Simulation summary

| compound | case | method | remark | result |
|---|---|---|---|---|
| TiN(111) covered by 2/3 ML O + 1/3 ML OH, both on the N sites that continue the bulk lattice | C atom (in C5H9N2, which has no bond to the surface; bonded to 3 H and N; one of 2 alike) of reacted 1,3-dimethylimidazol-2-ylidene (turned into C5H9N2 (with H from the slab, with no bond to the surface)), 1.08 nm⁻² coverage | r²SCAN on r²SCAN+rVV10 geometries | an idealized termination; other products may be lower | Bader charge of C (ground state) 0.33 e |
| pristine Co(0001) | C atom (in C4H10Ga; bonded to 3 H and C; one of 2 alike) of reacted GaEt3 (split into C4H10Ga (on Co) and C2H5 (on Co)), 1.19 nm⁻² coverage | r²SCAN on r²SCAN+rVV10 geometries | other products may be lower | Bader charge of C (ground state) 0.06 e; Bader charge of C (with the core hole, counting its charge) -1.09 e; adsorbate's gain of Bader electrons with the core hole (which overstates the charge transfer) 0.59 |
| hydroxylated monoclinic HfO2(-111), with 2.3 terminal OH and 2.3 bridging OH per nm² | C atom (bonded to 2 F and C, and to O of the surface) of intact adsorbed hexafluorobutadiene, coverage 0.76 per nm² | r²SCAN on r²SCAN+rVV10 geometries | a bond of the surface opens | Bader charge of C (ground state) 1.75 e; Bader charge of C (with the core hole, counting its charge) 0.72 e; adsorbate's gain of Bader electrons with the core hole (which overstates the charge transfer) 0.77 |
| pristine Ir(111) | C atom (in C5H5Ru; bonded to H, 2 C and Ru; one of 5 alike) of the adsorbed product of the step RuCp2 → Ru(C5H5)* + C5H5*, 0.98 nm⁻² coverage | r²SCAN on r²SCAN+rVV10 geometries | the product may have lower forms | Bader charge of C (ground state) -0.19 e; Bader charge of C (with the core hole, counting its charge) -1.24 e; adsorbate's gain of Bader electrons with the core hole (which overstates the charge transfer) 0.88; range of the initial-state C 1s shifts over the like atoms (highest less lowest) 0.06 eV |